hexagonal La2O3 (P-3m1), Fe on La's site, charge +3, spin 2, about C1 symmetry, nucleus: La with 7 O at 2.31 to 2.71 Å, 6.01 Å from the atom with the most spin
functional: HSE06
remark: hardly checked against measurements for such a metal; this charge is never the stable one; a lower, rearranged state exists; the isotropic part lacks core polarization
principal ¹³⁹La hyperfine value (smallest in size): -6.42 MHz
principal ¹³⁹La hyperfine value (middle in size): -6.45 MHz
principal ¹³⁹La hyperfine value (largest in size): 18.8 MHz